Calculated properties

We ran PET-MAD-S 1.6 (machine-learned potential) on Al2RhZr (space group P4/mmm) and found that its formation enthalpy is -0.70 eV atom⁻¹.
We ran r²SCAN+D3(BJ)+SOC on Sc2S2Te (space group P-3m1) and found that its cell volume per atom is 22.5 A^3/atom.
We ran SevenNet-l3i5 (machine-learned potential) on CoPt2Ni2 (space group I4mm) and found that its elastic stiffness coefficient c44 is 114.3 GPa, its Poisson's ratio νH in the Hill approximation is 0.348, its longitudinal wave velocity of the polycrystalline aggregate is 4.636 km/s, its polycrystalline shear wave velocity is 2.238 km/s and its elastic-constant Debye temperature TD is 319.7 K.
We ran DFT (r2SCAN) on Al3BP4 (space group P-4m2) and found that its formation enthalpy is -0.49 eV atom⁻¹.
We ran DFT (r2SCAN) on In2LuTe2S2 (space group Cm) and found that its average DOS within approximately ±0.2 eV of the Fermi level is 0.303 states/eV per atom.
We ran DFT (r2SCAN) on SnAgLaSr (space group F-43m) and found that its unit-cell edge length a is 7.860 Å, its volumetric mass density is 6.198 g/cm3 and its mean nearest-neighbour distance is 3.403 Å.
We ran DFT (r2SCAN) on In7P4Sb3 (space group R3m) and found that its formation enthalpy is -0.26 eV atom⁻¹.
We ran hybrid DFT (HSE06) on WZr2HfN4 (space group P2/m) and found that its formation enthalpy is -1.32 eV atom⁻¹.